Calculated properties

Task: estimate the DFT (r2SCAN) result for interstitial-type H defect near the interface of a monoclinic HfO2(001) layer on non-crystalline SiO2 (4.4 Å into the amorphous SiO2 from interface 2, bonded to 1 O at charge +1, bonded to 1 Si at charge -1, Fermi level at the VBM of monoclinic HfO2, against H2 molecules) (remark: one site in one model; its depth differs with its charge; not checked against measurements).
Answer: formation energy of the +1 charge state -1.48 eV

Task: estimate the HSE06 on r2SCAN geometries result for an In atom (neighbours O at 2.15, 2.17, 2.17, 2.19, 2.20 and 2.26 Å; nearest metal Ga at 3.02 Å; 5.28 Å from the defect) at an O vacancy (charge +1; the missing O was bonded to 3 In; nearest metals In at 1.7 Å, In at 2.1 Å, In at 2.7 Å, In at 3.0 Å and In at 3.5 Å) in amorphous oxide with a metal composition of In:Ga:Zn = 10:1:1 (remark: a learned potential made the glass; the structure isn't a minimum in HSE06; this form is never the stable one in HSE06).
Answer: s-orbital spin population in the atom's PAW sphere 0.001 electrons, p-orbital spin population in the atom's PAW sphere 0.001 electrons and d spin density integrated over the atom's PAW sphere 0.001 electrons

Q: What does r2SCAN+rVV10 give for wurtzite BeO alloyed with Mg at 41.7% of the cation sites (zero stress, one Be28Mg20O48 special quasirandom structure (SQS)) (remark: not checked against measurements)?
A: The ε⊥^S (static, E ⊥ c) is 8.52, the clamped static relative permittivity along the c axis is 9.42, the ε∞ perpendicular to c is 2.91 and the out-of-plane optical dielectric constant (parallel to c) is 2.95.

Q: What does optB88-vdW//rev-vdW-DF2 give for the reaction Ni(iPr-dad)2(g) + SiCl4(g) + 2 H2(g) → NiSi(s) + 2 CH3C(CH2)NH2(g) + 2 CH2CNH(g) + 3 C2H4(g) + 4 HCl(g) (iPr-dad: 1,4-diisopropyl-1,4-diazabutadiene) (remark: this method missed its lab check, putting depositions too far uphill)?
A: The reaction energy without zero-point or thermal corrections is 8.66 eV, the reaction free energy at 200 °C with each gas at 1 bar is 2.12 eV, the reaction free energy at 300 °C with each gas at 1 bar is 0.87 eV and the reaction free energy at 400 °C with each gas at 1 bar is -0.37 eV.

Q: What does r2SCAN ΔSCF give for the fluorine-phosphorus pair (FN–PN) in GaN (charge 0, atom: P with 4 Ga at 2.22 to 2.28 Å, part of the defect) (remark: such values missed their lab check, which had only other elements)?
A: The P 2p core-level shift with respect to P_Ga in the +2 charge state is -6.08 eV, the P 2p initial-state CLS vs. P_Ga (q = +2) is -5.54 eV and the final-state relaxation contribution to the P 2p BE shift (reference: P on the Ga sublattice at charge +2) is -0.54 eV.

Task: estimate the B2GP-PLYP-D3(BJ)//ωB97X-D3(BJ) result for the gas-phase electron-impact dissociative ionization e + MoCl6 → MoCl5⁺ + Cl + 2e (remark: not checked against measurements).
Answer: 0 K thermochemical limit for the reaction 10.48 eV

Q: What does transition-state theory on HSE06-D3(BJ)//r2SCAN+rVV10 give for 1-hexene adsorbed on methylated amorphous SiO2 (a model of SiOCH), with 2.8 Si-CH3 and 1.4 OH per nm² (1.45 nm² cell, gas at 10 Pa) (remark: not checked against measurements; one patch of a glass that a learned potential made; the slab may have a lower form)?
A: The lg θeq for molecular adsorption at 250 °C, with no reactions considered is -6.4.

Q: What does ωB97X-D3(BJ) give for gaseous TiCp⁺ (triplet, cation of: (cyclopentadienyl)titanium)?
A: The Hirshfeld partial charge on titanium is 0.84 e, the Hirshfeld fragment charge of Cp is 0.16 e, the Ti Hirshfeld spin population is 1.87 and the Hirshfeld spin density on the cyclopentadienyl ligand is 0.12.

Task: estimate the LAK on r2SCAN geometries result for an O atom (bonded to 3 Zn at 1.86 to 1.88 Å) in amorphous In-Ga-Zn oxide (In:Ga:Zn = 1:1:4) (defect-free, quenched sample 2) (remark: such values missed their lab check; a learned potential made the glass).
Answer: ¹⁷O C_Q 4.22 MHz

Q: What does r2SCAN+rVV10 give for a Si dangling bond (backed by two O and one Si) near the interface of SiO2 on Si(001) (model 2) (0.9 Å into the amorphous SiO2 from interface 1, total charge 0, reaction: Si-H + HCl → Si-Cl + H2) (remark: one path at one site in one model; not checked against measurements)?
A: The forward activation energy is 1.43 eV, the energy of the transition state relative to the final state is 1.40 eV and the reaction energy, ΔE is 0.04 eV.

Task: estimate the transition-state theory on r2SCAN+rVV10 result for bis(ethylcyclopentadienyl)ruthenium adsorbed on TiN(111), with a full layer of NH in the places of the next N (0.93 nm² cell) (remark: not checked against measurements).
Answer: Arrhenius desorption activation energy of the intact molecule at 250 °C 0.91 eV, log10 of the prefactor of molecular desorption in s⁻¹ at 250 °C 17.5, log10 of the first-order rate constant for molecular desorption in s⁻¹ at 150 °C 6.6, log10 of the first-order rate constant for molecular desorption in s⁻¹ at 250 °C 8.7, log10 of the first-order rate constant for molecular desorption in s⁻¹ at 350 °C 10.1 and log10 of the first-order rate constant for molecular desorption in s⁻¹ at 450 °C 11.1

Q: What does DFT (r2SCAN) give for an O atom (bonded to 1 In and 2 Ga; 2.86 Å from the defect) at an O vacancy holding two H (charge 0; as two H on metals; the missing O was bonded to 1 In, 1 Ga and 1 Zn; nearest metals Zn at 2.1 Å, In at 2.1 Å, Zn at 2.7 Å, Ga at 3.0 Å and Ga at 3.1 Å) in InGaZnO4 (amorphous, quench rate = 3 K/ps) (remark: such values missed their lab check; a learned potential made the glass; the sign means little, as η is near 1)?
A: The ¹⁷O C_Q is 3.55 MHz and the electric-field-gradient (EFG) asymmetry η is 0.95.